Simulation summary

r2SCAN+D3(BJ) run on ThSi2-type YSi2 [I4_1/amd], +3.6% biaxial strain in (001), no Poisson relaxation finished: density of states within about 0.2 eV of the Fermi energy = 0.443 states/eV per atom, E_strain = 28.04 meV atom⁻¹, average in-plane stress (σxx + σyy)/2 (tensile > 0) = 5.832 GPa